Calculated properties

4H-carborundum (P6_3mc, no. 186), Se_{C} defect, 4H, hex. C lattice site, uncharged by HSE06 hybrid DFT (remark: from a small supercell, whose images affect the defect strongly) → Se–Si distance to the 3 nearest Si neighbors 2.23 Å, harmonic selenium–silicon stretch constant for the 3 closest silicon atoms 11.8 eV/Å², Se–Si distance (4th nearest Si atom) 2.43 Å, bond-stretching force constant k between Se and its 4th closest Si atom 3.8 eV/Å²
diamond cubic elemental silicon (Fd-3m, no. 227), Se_{Si} defect, +1 charge state with 1 unpaired e⁻ by HSE06 hybrid DFT (remark: from a small supercell, whose images affect the defect strongly) → Se–Si distance to the 3 nearest Si neighbors 2.52 Å, harmonic selenium–silicon stretch constant for the 3 closest silicon atoms 2.0 eV/Å², Se–Si distance (4th nearest Si atom) 2.52 Å, bond-stretching force constant k between Se and its 4th closest Si atom 3.1 eV/Å²
zinc-blende GeSi (F-43m), Se on Ge's site, ordered model, charge +1, 1 unpaired electron by r2SCAN meta-GGA → shortest Se–Si interatomic distance 2.52 Å, spring constant for stretching between selenium and the closest silicon atom 2.7 eV/Å², Se–Si distance (2nd to 4th nearest Si atoms) 2.57 Å, k_stretch(Se–Si) for the 2nd–4th closest Si atoms to Se 1.2 eV/Å²